First-principles data

intermetallic Ta2PdAl3 [P63/mmc, No. 194]; DFT (r2SCAN); calculated band gap: 0.00 eV
ordered CsFeI0.5Br2.5 [Cm, No. 8]; DFT-PBEsol; formation energy: -1.08 eV per atom
intermetallic GdIrIn [P31m, No. 157], palladium on the iridium site (next to 6 Gd and 3 In), on 1 of 9 sublattice sites; HSE12s; density of states within about 0.4 eV of the Fermi level: 0.533 states/eV per atom; spin polarisation near the Fermi level: 11.75 %; net spin moment of the cell: 65.09 μB; largest spin moment on one atom: 7.157 μB
La2Al4SnSi3 [Amm2]; HSE12s+SOC; density of states within about 0.4 eV of the Fermi level: 0.457 states/eV per atom; energy of mixing from LaAl2Si2 and LaAl2Sn2 in the I4/mmm structure: 21.00 meV/atom